1. tetragonal CsCdAs (space group P4/nmm): DFT-r2SCAN heat of formation -0.56 eV atom⁻¹